First-principles data

Crystal, System, Method, Remark, E_CBM(GaS) − E_CBM(polar layer) [eV], Vacuum-aligned CBM of GaS (vacuum reference below the polar layer) [eV]
ML GaS/ML Ga2Te3 vdW heterostructure (Ga2Te3 in the polar α-In2Se3 phase), "(2×2)/(√3×√3)R30° supercell, polar layer strained to match, polarization pointing away from GaS on its octahedral side", r²SCAN+rVV10, not checked against measurements, 1.252, -2.905